| crystal | system | method | remark | log10 of the uptake rate on Mo(110) over that on Si3N4 (150 °C) | log10 of the uptake rate on Mo(110) over that on Si3N4 (250 °C) | log10 of the uptake rate on Mo(110) over that on Si3N4 (350 °C) |
|---|---|---|---|---|---|---|
| bare Mo(110) versus amorphous Si3N4 with 4.3 NH2 and 4.3 NH per nm² | initial uptake of tricarbonyl(cycloheptatriene)molybdenum after the inhibitor bis(dimethylamino)dimethylsilane (100 Pa; a full layer wherever it stays), precursor at 10 Pa | transition-state theory on optB88-vdW//r2SCAN+rVV10 (no better than guessing on published processes) | r2SCAN+rVV10 missed its lab check on sticking probabilities; first steps on ideal surfaces, not a film's selectivity; one patch of a glass that a learned potential made; the slab has a lower form; this approach missed its lab check on selectivity; uptake on Mo(110) is rough | 2.4 | 1.6 | 1.1 |